First-principles data

MoRuAl₄ (Cmmm), (100) surface, 9.0 Å thick layer
functional: LDA
remark: doubtful: it includes the strain energy of another functional's geometry
specific surface energy: 1.85 J/m^2

Bi₃GaO₆ (P2₁/c), (001) surface, 16.2 Å thick layer
functional: LDA
remark: doubtful: it includes the strain energy of another functional's geometry
specific surface energy: 1.13 J/m^2

In3Se2S2 (C2/m), (001) surface, 6.6 Å film
functional: r2SCAN
specific surface energy: 0.29 J/m^2

ThAsS (P4/nmm), (101) surface, 3.6 Å thick layer
functional: PET-OMat-S (machine-learned potential)
specific surface energy: 0.84 J/m^2

La₄Cu₂O (I4/mmm), (100) surface, 9.8 Å thick layer
functional: HSE06
remark: doubtful: it includes the strain energy of another functional's geometry
specific surface energy: 0.87 J/m^2

MoCo₂Pt (I-4m2), (100) surface, 3.7 Å thick layer
functional: BLYP
remark: doubtful: it includes the strain energy of another functional's geometry
specific surface energy: 2.13 J/m^2

YMn₆Ge₆ (P6/mmm), (10-11) surface, 7.7 Å thick layer
functional: LDA
remark: doubtful: it includes the strain energy of another functional's geometry
specific surface energy: 2.33 J/m^2

CdHg2S3 (Imm2), (100) surface, 12.4 Å film
functional: r2SCAN
specific surface energy: 0.31 J/m^2

Pb₂SeTe (R3m), (11-20) surface, 4.3 Å thick layer
functional: HSE06
specific surface energy: 0.22 J/m^2

Na2HgSnSe4 (I-4), (100) surface, 10.1 Å film
functional: AM05
remark: doubtful: it includes the strain energy of another functional's geometry
specific surface energy: 0.22 J/m^2

K₂AuAgO₄ (Amm2), (010) surface, 8.6 Å thick layer
functional: PBEsol
specific surface energy: 0.20 J/m^2

TaAlSi (P3₂12), (0001) surface, 9.0 Å thick layer
functional: r2SCAN
specific surface energy: 2.13 J/m^2